Compound & Space group & Case & Theory & Volume [Å³/atom] \\
\hline
tau-manganese aluminum & P4/mmm & - & MACE-MPA-0 (machine-learned potential) & 13.3 \\
Cd1 Hg1 Mg2 Te6 Zn2 & P2 & +2.4% biaxial strain in the (001) plane & PET-OMat-S (machine-learned potential) & 30.6 \\